Q: What does DD-PBE0 on HSE06 geometries give for As substituting for Si complexed with C substituting for O in alpha-quartz SiO2 (P3221) (charge 0, spin 1/2, about C1 symmetry, nucleus: As with 2 O at 1.79 to 1.80 Å and 1 C at 1.89 Å, part of the defect, 1.89 Å from the atom with the most spin)?
A: The quadrupole coupling eQVzz/h of ⁷⁵As is -315 MHz and the net spin on the atom (in its Voronoi cell) is 0.016 electrons.

Q: What does r2SCAN give for an O atom (bonded to 1 In, 1 Ga and 2 Zn; 3.86 Å from the defect) at interstitial H (charge -1; as H on metal; nearest metals Zn at 1.6 Å, In at 1.8 Å, Ga at 2.5 Å, Zn at 3.0 Å and In at 3.2 Å) in a-InGaZnO4 model prepared by cooling at 270 K/ps (remark: not checked against measurements; a learned potential made the glass; usually not the lowest form at this charge; without the cell's charged background, about 0.2 eV higher per unit of positive charge; with the core hole its sign may differ)?
A: The initial-state O 1s binding-energy shift (relative to its element's mean in the defect-free film) is 0.25 eV and the initial-state O 1s binding-energy shift (relative to the same atom without the defect) is -0.01 eV.

Task: estimate the r2SCAN+rVV10 result for a surface Ru atom (bonded to 9 Ru, and to N of the adsorbate; 1.2 Å below the adsorbate-free surface's top heavy atom; one of 2 alike) beside intact adsorbed 1,3-dimethylimidazol-2-ylidene on Ru(0001), with a quarter layer of O in hcp hollows (2×2) (coverage 0.99 per nm²) (remark: a bond of the surface opens).
Answer: shortest bond length Ru-Ru 2.55 Å, longest bond length Ru-Ru 2.84 Å and bond length Ru-N (to the adsorbate) 2.15 Å

Q: What does r2SCAN give for an ordered substitutional alloy with Sn occupying 1/16 of the Si sites in Si (Fd-3m) (Si15Sn (F-43m), uncharged cell, pure shear stress on (111) along [11-2], other stresses zero)?
A: The strain energy (at 21% shear strain) is 124.8 meV/atom, the strain energy (at 24.5% shear strain) is 160.0 meV/atom, the strain energy (at 28% shear strain) is 197.4 meV/atom, the strain energy (at 31.5% shear strain) is 236.3 meV/atom, the strain energy (at 35% shear strain) is 275.7 meV/atom and the strain energy (at 38.5% shear strain) is 314.7 meV/atom.

Task: estimate the r2SCAN+rVV10 result for a slab model of the tetragonal HfO2 (100) surface (P42/nmc, free-standing, 8 cation layers) (orientation given for a 3.6 × 3.6 × 5.2 Å bulk cell, each surface carrying 3 adsorbed H2O per 37 Å²) (remark: not checked against measurements; it may have no barrier to the lower form; only metastable).
Answer: effective coordination number in cation layer 1 (counted from the surface, mean of both faces) 6.4, effective coordination number in cation layer 2 (counted from the surface, mean of both faces) 7.1, effective coordination number in cation layer 3 (counted from the surface, mean of both faces) 6.7 and effective coordination number in cation layer 4 (counted from the surface, mean of both faces) 6.8